Q: What does DFT (PBEsol) give for the (010) surface of VHf2NbC4 in C2/m (4.7 Å film)?
A: The average nearest-neighbour interatomic distance is 2.109 angstrom, the film thickness t from the outermost nuclear positions is 3.168 angstrom and the minimum nearest-neighbour distance is 1.992 angstrom.

Q: What does r2SCAN meta-GGA give for the (0 1 0) surface plane of monoclinic lead cadmium selenide (Pb₅CdSe₆) in C2/m, monoclinic (12.8 Å thick film)?
A: The average nearest-neighbour interatomic distance is 2.834 angstrom, the film thickness t from the outermost nuclear positions is 10.69 angstrom and the minimum nearest-neighbour distance is 2.669 angstrom.

Q: What does HSE06 hybrid DFT give for the (110) surface of NaLi2AsO4 in Pmn21 (8.4 Å film)?
A: The average nearest-neighbour interatomic distance is 1.809 angstrom, the film thickness t from the outermost nuclear positions is 7.892 angstrom and the minimum nearest-neighbour distance is 1.675 angstrom.

Q: What does DFT (PBEsol) give for a thin film exposing the (001) face of Zr-Sn compound Zr₃Sn (~10 Å thick, outermost Sn replaced by Pb)?
A: The average nearest-neighbour interatomic distance is 2.977 angstrom, the thickness d from the bottommost to the topmost atom is 8.422 angstrom and the minimum distance d_min from a substitution site to any atom in the rest of the slab is 3.065 angstrom.

Task: estimate the HSE06 hybrid DFT result for the (0 1 0) surface plane of orthorhombic MgHg₂SSe₂ in Cmc2₁, orthorhombic (10.9 Å thick film).
Answer: average nearest-neighbour interatomic distance 2.506 angstrom, film thickness t from the outermost nuclear positions 9.110 angstrom and minimum nearest-neighbour distance 2.353 angstrom

Task: estimate the HSE06 hybrid DFT result for the (0 0 1) surface plane of orthorhombic K₂Ag₂GeSe₄ in Fddd, orthorhombic (10.7 Å thick film).
Answer: average nearest-neighbour interatomic distance 2.627 angstrom, film thickness t from the outermost nuclear positions 8.160 angstrom and minimum nearest-neighbour distance 2.358 angstrom

Task: estimate the HSE06 hybrid DFT result for the (112̄0) surface plane of double perovskite La₂FeCoO₆ in R3̄, rhombohedral (10.9 Å thick film).
Answer: average nearest-neighbour interatomic distance 1.996 angstrom, film thickness t from the outermost nuclear positions 10.20 angstrom and minimum nearest-neighbour distance 1.820 angstrom

Task: estimate the r2SCAN meta-GGA result for the (1 0 0) surface plane of tetragonal Li₂RaSiS₄ in I4̄2m, tetragonal (6.6 Å thick film).
Answer: average nearest-neighbour interatomic distance 2.328 angstrom, film thickness t from the outermost nuclear positions 5.905 angstrom and minimum nearest-neighbour distance 2.100 angstrom

Task: estimate the DFT (PBEsol) result for a (001) film of Sc4TiSb5 (about 14 Å thick ({100} on the underlying cubic axes), with Y for the outermost Sc).
Answer: average nearest-neighbour interatomic distance 2.839 angstrom, thickness d from the bottommost to the topmost atom 12.04 angstrom and minimum distance d_min from a substitution site to any atom in the rest of the slab 2.894 angstrom

Task: estimate the r2SCAN meta-GGA result for the (1 1 0) surface plane of tetragonal Ti-Fe-Rh compound Ti₄FeRh in P4/mmm, tetragonal (4.2 Å thick film).
Answer: average nearest-neighbour interatomic distance 2.404 angstrom, film thickness t from the outermost nuclear positions 2.000 angstrom and minimum nearest-neighbour distance 2.302 angstrom

Q: What does r2SCAN meta-GGA give for the (112̄0) surface plane of hexagonal yttrium nickel arsenide (Y₂NiAs₂) in P6₃/mmc, hexagonal (4.0 Å thick film)?
A: The average nearest-neighbour interatomic distance is 2.573 angstrom, the film thickness t from the outermost nuclear positions is 2.345 angstrom and the minimum nearest-neighbour distance is 2.387 angstrom.

Q: What does r2SCAN meta-GGA give for the (101̄0) surface plane of hexagonal Cu-Sn-Bi compound Cu₃Sn₂Bi in P6₃/mmc, hexagonal (10.9 Å thick film)?
A: The average nearest-neighbour interatomic distance is 2.573 angstrom, the film thickness t from the outermost nuclear positions is 9.611 angstrom and the minimum nearest-neighbour distance is 2.440 angstrom.

Q: What does r2SCAN meta-GGA give for the (1 0 0) surface plane of tetragonal Pd-Cu-Al compound Pd₂CuAl in I4/mmm, tetragonal (6.0 Å thick film)?
A: The average nearest-neighbour interatomic distance is 2.558 angstrom, the film thickness t from the outermost nuclear positions is 4.091 angstrom and the minimum nearest-neighbour distance is 2.541 angstrom.

Task: estimate the DFT (PBEsol) result for a thin film exposing the (110) face of Pt-Zn-In compound PtZnIn (~11 Å thick, outermost In replaced by Ga).
Answer: average nearest-neighbour interatomic distance 2.547 angstrom, thickness d from the bottommost to the topmost atom 8.340 angstrom and minimum distance d_min from a substitution site to any atom in the rest of the slab 2.450 angstrom

Task: estimate the r2SCAN+D3(BJ) result for a two-dimensional crystal of monoclinic Sb₄S₃Te₃ in P2/m, monoclinic (layer count 3).
Answer: average nearest-neighbour interatomic distance 2.740 angstrom, thickness d from the bottommost to the topmost atom 28.02 angstrom and mean interlayer d-spacing 10.19 angstrom

Q: What does r2SCAN meta-GGA give for the (1 1 0) surface plane of tetragonal Sc-Zr-Zn compound ScZr₅Zn₄ in P4/mmm, tetragonal (9.2 Å thick film)?
A: The average nearest-neighbour interatomic distance is 2.843 angstrom, the film thickness t from the outermost nuclear positions is 7.334 angstrom and the minimum nearest-neighbour distance is 2.738 angstrom.

Task: estimate the r2SCAN meta-GGA result for the (112̄0) surface plane of trigonal cesium mercury thallium chloride (CsHgTlCl₆) in P312, trigonal (13.7 Å thick film).
Answer: average nearest-neighbour interatomic distance 2.553 angstrom, film thickness t from the outermost nuclear positions 13.59 angstrom and minimum nearest-neighbour distance 2.308 angstrom

Task: estimate the r2SCAN meta-GGA result for the (1 0 0) surface plane of orthorhombic Ca-Y-Zn compound CaYZn₄ in Immm, orthorhombic (8.8 Å thick film).
Answer: average nearest-neighbour interatomic distance 2.678 angstrom, film thickness t from the outermost nuclear positions 6.639 angstrom and minimum nearest-neighbour distance 2.439 angstrom

Task: estimate the HSE06 hybrid DFT result for the (1 0 1) surface plane of tetragonal rubidium calcium trichloride (RbCaCl₃) in P4/mbm, tetragonal (8.7 Å thick film).
Answer: average nearest-neighbour interatomic distance 2.736 angstrom, film thickness t from the outermost nuclear positions 8.323 angstrom and minimum nearest-neighbour distance 2.546 angstrom

Task: estimate the r2SCAN meta-GGA result for the (110) surface of V3W5 in P4/mmm (6.5 Å film).
Answer: average nearest-neighbour interatomic distance 2.630 angstrom, film thickness t from the outermost nuclear positions 4.327 angstrom and minimum nearest-neighbour distance 2.600 angstrom

Q: What does r2SCAN meta-GGA give for the (0 1 0) surface plane of orthorhombic thorium aluminum carbide (Th₂Al₂C₃) in Pnnm, orthorhombic (17.3 Å thick film)?
A: The average nearest-neighbour interatomic distance is 2.161 angstrom, the film thickness t from the outermost nuclear positions is 15.13 angstrom and the minimum nearest-neighbour distance is 1.938 angstrom.

Q: What does r2SCAN meta-GGA give for the (1 1 0) surface plane of tetragonal Mg-Sc-Ni compound MgSc₃Ni₂ in P4/mmm, tetragonal (8.9 Å thick film)?
A: The average nearest-neighbour interatomic distance is 2.640 angstrom, the film thickness t from the outermost nuclear positions is 6.794 angstrom and the minimum nearest-neighbour distance is 2.463 angstrom.

Task: estimate the r2SCAN meta-GGA result for the (1 0 1) surface plane of tetragonal Y-Cu-Zn compound YCu₄Zn₂ in I4/mmm, tetragonal (7.8 Å thick film).
Answer: average nearest-neighbour interatomic distance 2.488 angstrom, film thickness t from the outermost nuclear positions 6.052 angstrom and minimum nearest-neighbour distance 2.375 angstrom

Task: estimate the HSE06 hybrid DFT result for the (1 1 0) surface plane of tetragonal zinc(II) oxide (ZnO) in I4/m, tetragonal (11.6 Å thick film).
Answer: average nearest-neighbour interatomic distance 1.909 angstrom, film thickness t from the outermost nuclear positions 9.558 angstrom and minimum nearest-neighbour distance 1.887 angstrom